Calculations on Co(CH2CHCH2)(CO)3* on Co/Si-terminated CoSi(100) precovered with 2.6 CH2CHCH2/nm² (1.56 nm² surface supercell) with optB88-vdW//rev-vdW-DF2 (remark: the same calculation in rev-vdW-DF2 missed its lab check on clean surfaces) yield an adsorption energy E_ads (negative = bound) of -1.53 eV.

With optB88-vdW//rev-vdW-DF2, we obtain for HCHO on CH2CHCH2/Ru(0001) at a precoverage of 2.9 CH2CHCH2/nm² (1.02 nm² surface supercell) (remark: the same calculation in rev-vdW-DF2 missed its lab check on clean surfaces) an adsorption energy E_ads (negative = bound) of -1.39 eV and a ΔΔE_ads vs. clean surface (positive = weaker binding) of -0.03 eV.

Calculations on CH3 adsorbed on the Si-terminated (011) surface of MnP-type RhSi (axes b < a < c) with 20.2 Rh per nm² adsorbed beforehand (1.58 nm² surface supercell) with optB88-vdW//rev-vdW-DF2 (remark: the same calculation in rev-vdW-DF2 missed its lab check on clean surfaces) yield an adsorption energy E_ads (negative = bound) of -2.30 eV and a ΔΔE_ads vs. clean surface (positive = weaker binding) of 0.33 eV.

Calculations on PH3 adsorbed on bare Ge(111), with adatoms and rest atoms (2×2) (coverage 0.60 per nm², intact) with RPBE-D3//r2SCAN+rVV10 (remark: the same calculation in r2SCAN+rVV10 missed its lab check) yield an adsorption energy (negative if bound) of -0.28 eV.

With rev-vdW-DF2, we obtain for Si2Cl6 adsorbed on Si-terminated Mo3Si(110) precovered with 7.4 Cl per nm² (1.35 nm² cell) (remark: this method missed its lab check on clean surfaces) an adsorption energy E_ads (negative = bound) of -0.45 eV.

Calculations on HCN on Al-terminated NiAl(100) with rev-vdW-DF2 (remark: this method missed its lab check) yield an adsorption energy E_ads (negative = bound) of -2.45 eV and a formation energy referenced to gas-phase CH4, NH3 and H2 of 0.76 eV.

With rev-vdW-DF2, we obtain for N2O on PF3/Mo(110) at a precoverage of 3.6 PF3/nm² (1.12 nm² surface supercell) (remark: this method missed its lab check on clean surfaces; an adsorbed state may be short-lived; only a state on top of the layer, and a chemisorbed one may have been missed; it may split as it lands) an adsorption energy E_ads (negative = bound) of -0.13 eV.

With r2SCAN+rVV10//rev-vdW-DF2, we obtain for AlH(CH3)2 adsorbed on F-precovered (15.0 nm⁻²) Al-terminated Al3Ti(110) (1.4 nm² surface supercell) (remark: the same calculation in rev-vdW-DF2 missed its lab check on clean surfaces; the surface itself rearranges; an adsorbed state may be short-lived; the layer has a lower arrangement that the search missed; may include a further rebuilding of the surface) an adsorption energy E_ads (negative = bound) of -1.14 eV.